DFT results

* second TS of F⁻-induced Ta–O bond scission in aqueous TaO(OH)2-OTaO(OH)2 (a molecular model of Ta2O5), 2 further explicit waters, etchant at 1 mol/L, a path on which the metal first binds the new group; at this point: Ta-O breaks: B3LYP-D4/C-PCM Ta–O distance to the leaving group 3.074 Å, magnitude of the unstable-mode frequency 68 1/cm
* gas-phase reaction TaH(CH3O)4 + H2 → TaH2(CH3O)3 + CH3OH: ωB97X-D3(BJ) distance between the Ta and O atoms of the reacting bond in the first reactant 1.91 Å, Mayer bond index for the Ta-O bond that reacts in the first reactant 1.06, Hirshfeld charge of Ta in the first reactant 0.78 e, d(H–H) of the reacting bond in the second reactant 0.76 Å, H-H Mayer bond order (reacting bond, second reactant) 1.00
* TS of Ta–O bond cleavage by OH⁻ in water, for the TaO(OH)2–OTaO(OH)2 cluster model of Ta2O5, 6 further explicit waters, etchant at 1 mol/L, hydrolysis; at this point: Ta-O breaks: B3LYP-D4/C-PCM Ta–O distance to the leaving group 3.096 Å, magnitude of the unstable-mode frequency 44 1/cm
* the reactant complex of the gas-phase ligand exchange TaH(CH3O)4 + BH3 → TaH2(CH3O)3 + BH2OCH3, singlet: ωB97X-D3(BJ) tantalum–oxygen distance for the bond that the reaction cleaves 1.89 Å, Mayer bond order of the Ta–O bond broken in the reaction 1.15, boron–hydrogen distance for the bond that the reaction cleaves 1.27 Å, Mayer bond order of the B–H bond broken in the reaction 0.64, tantalum–hydrogen distance for the bond that the reaction forms 2.04 Å, Ta-H Mayer bond order (bond formed by the reaction) 0.29